Calculated properties

Calculations on Y2Se2HI (Pmm2) (ε_biax = -1.5% in the (010) plane) with PET-MAD-S 1.6 (machine-learned potential) yield an average volume per atom of 24 Å^3/atom.